{"compound": "pair of neutral N and Tc atoms in vacuum", "system": "lowest-energy state found, with respect to the isolated atoms", "method": "scalar-relativistic MP2", "remark": "not checked against measurements", "interaction energy at a separation of 0.7 Å [eV]": 194.8, "interaction energy at a separation of 0.8 Å [eV]": 105.9, "interaction energy at a separation of 0.9 Å [eV]": 56.48, "interaction energy at a separation of 1 Å [eV]": 28.97, "interaction energy at a separation of 1.1 Å [eV]": 13.37, "interaction energy at a separation of 1.2 Å [eV]": 4.128}
{"compound": "gaseous CoOBr2", "system": "name: dibromooxocobalt", "method": "ωB97X-D3(BJ)", "distance between the cobalt and oxygen atoms [Å]": 1.564, "distance from the cobalt centre to a ligand bromine atom [Å]": 2.217, "Br–Co–Br valence angle [deg]": 145, "smallest bromine–cobalt–oxygen angle [deg]": 107, "widest Br–Co–O angle [deg]": 108}
{"compound": "a-InGaZnO4 (cooling rate 3 K/ps)", "system": "O atom (bonded to 2 In, 1 Ga and 1 Zn; 2.44 Å from the defect) at interstitial H (charge -1; as H on metal; nearest metals Zn at 1.6 Å, Zn at 1.7 Å, Ga at 2.7 Å, In at 2.9 Å and In at 3.3 Å)", "method": "DFT (r2SCAN)", "remark": "not checked against measurements; a learned potential made the glass; usually not the lowest form at this charge; without the cell's charged background, about 0.2 eV higher per unit of positive charge; with the core hole its sign may differ", "initial-state oxygen 1s core-electron binding energy minus its mean value in the film without defects [eV]": 0.00, "initial-state O 1s core-level shift (CLS) from the same atom's binding energy in the pristine structure [eV]": -0.43}
{"compound": "Cl/NiSi(111) adlayer system with atomic Cl on the mixed Ni/Si termination", "system": "A = 1.16 nm²", "method": "optB88-vdW//rev-vdW-DF2", "remark": "not checked against measurements", "average formation energy per adsorbate with respect to Cl2 gas, 0.9 adsorbates/nm² [eV]": -2.45, "average formation energy per adsorbate with respect to Cl2 gas, 3.5 adsorbates/nm² [eV]": -2.32, "average formation energy per adsorbate with respect to Cl2 gas, 5.2 adsorbates/nm² [eV]": -2.19, "average formation energy per adsorbate with respect to Cl2 gas, 6.9 adsorbates/nm² [eV]": -2.05, "average formation energy per adsorbate with respect to Cl2 gas, 8.6 adsorbates/nm² [eV]": -1.88, "average formation energy per adsorbate with respect to Cl2 gas, 10.4 adsorbates/nm² [eV]": -1.73}
{"compound": "ruthenium interstitial in amorphous W2C", "system": "largest interstitial voids as initial sites, relaxed, arithmetic mean over sites", "method": "DFT (r2SCAN)", "remark": "not checked against measurements; a learned potential made the glass; the glass settled further at some sites", "solution energy with respect to elemental bulk Ru [eV]": 0.56}
{"compound": "amorphous Ga-Zn oxide (Ga:Zn = 2:1)", "system": "O atom (neighbours Ga at 1.90 Å (which has 5 O), Ga at 1.91 Å (3 O), Zn at 1.95 Å (4 O); 2.38 Å from the defect) at an O vacancy holding one H (charge -1; as H on metal; the missing O was bonded to 2 Ga and 1 Zn; nearest metals Ga at 1.4 Å, Zn at 1.5 Å, Ga at 2.1 Å, Zn at 3.1 Å and Ga at 3.3 Å)", "method": "LAK ΔSCF on r2SCAN geometries", "remark": "not checked against measurements; a learned potential made the glass; metals trap two of the electrons, and in HSE06 such forms are almost never as stable as charge +1; without the cell's charged background, about 0.2 eV higher per unit of positive charge", "O 1s core-level shift (CLS) from the mean O binding energy in the pristine film [eV]": -0.85}
{"compound": "(001)-(2×1) surface of Si with a Ge surface layer one atom thick, clean away from the reaction site", "system": "reaction BH* → B* + H* (decomposition of an adsorbed fragment; the group's H moves to a surface Ge atom that is two bonds from its site) bridging the two atoms of one dimer (Ge and Ge), surface supercell of 2.36 nm²", "method": "transition-state theory on RPBE//r2SCAN+rVV10", "remark": "r2SCAN+rVV10 missed its lab check on barriers", "log₁₀ of the first-order rate constant for barrier crossing at 400 °C, in s⁻¹": 2.2, "log₁₀ of the first-order rate constant for barrier crossing at 600 °C, in s⁻¹": 4.8, "log₁₀ of the first-order rate constant for barrier crossing at 800 °C, in s⁻¹": 6.4, "log₁₀ of the first-order rate constant for barrier crossing at 1000 °C, in s⁻¹": 7.5}
{"compound": "pair of (001) TiN electrodes separated by amorphous HfO2 and amorphous SiO2 (stack enriched in O by 1.7 atoms/nm²)", "system": "O atom (bonded to 2 Hf at 2.03 to 2.13 Å and 1 Ti at 2.08 Å; 2.8 Å from the defect's centre; 2.1 Å into the amorphous HfO2 from the electrode's outer plane) at an O vacancy (2.1 Å into the amorphous HfO2 from the electrode's outer plane) in a stack", "method": "LAK ΔSCF on r2SCAN geometries", "remark": "atoms' shifts narrowly missed their lab check; one small model of the interface; includes a wider rearrangement of the stack; atoms move off their sites", "O 1s core-level shift (CLS) referenced to the same atom in the defect-free cell [eV]": -0.05}